Calculated properties

* Ca2CuZn2P3 (P63/mmc): r2SCAN meta-GGA cV(298 K) 0.499 J/g·K
* Al4GeO8 (C2/m): r2SCAN meta-GGA cV(298 K) 0.675 J/g·K
* YCoO3 (Pnma): r2SCAN+U cV(298 K) 0.473 J/g·K
* Ca2CdP2 (Cmc21): r2SCAN meta-GGA cV(298 K) 0.456 J/g·K
* (ClO2)BF4 (Cc): r2SCAN+rVV10 cV(298 K) 0.895 J/g·K
* KAgZrSeS2 (P21/m): r2SCAN meta-GGA cV(298 K) 0.370 J/g·K
* Cu2CdSiTe2Se2 (Fmm2): r2SCAN+rVV10 cV(298 K) 0.276 J/g·K
* Rb4PbO4 (P-1): r2SCAN meta-GGA cV(298 K) 0.333 J/g·K
* Ba2TeSe (R-3m): r2SCAN+rVV10 cV(298 K) 0.204 J/g·K
* Cu4(NH3)(CN2)2 (P63mc): r2SCAN meta-GGA cV(298 K) 0.620 J/g·K
* Ca8P5Cl (I-4): r2SCAN meta-GGA cV(298 K) 0.635 J/g·K
* Ca2VO4 (I-42d): r2SCAN+U cV(298 K) 0.699 J/g·K